{"formula": "La₃NbO₇", "sg": "Cmcm", "case": "iridium incorporated on the niobium sublattice (Ir_Nb), 1 in 4", "xc": "DFT-r2SCAN", "net spin moment of the cell [μB]": 2, "largest spin moment on one atom [μB]": 0.998}
{"formula": "Ga7AlTe2Se6", "sg": "P3m1", "case": "Cd substituting for Ga (site 3 of 7), 1 in 28", "xc": "rVV10", "remark": "doubtful: the moment doesn't fit the electron count, so bands are partly filled on this k-mesh", "net spin moment of the cell [μB]": 0.555, "largest spin moment on one atom [μB]": 0.041}
{"formula": "Rb2TaSCl5", "sg": "I4mm", "case": "neutral Ta vacancy, 36-atom cell", "xc": "DFT (LDA)", "net spin moment of the cell [μB]": 1, "largest spin moment on one atom [μB]": 0.505}
{"formula": "Mg₂CuTeO₆", "sg": "P1", "case": "neutral oxygen vacancy (V_O) (site 5 of 6), 30-atom cell", "xc": "DFT-r2SCAN", "net spin moment of the cell [μB]": 3, "largest spin moment on one atom [μB]": 0.705}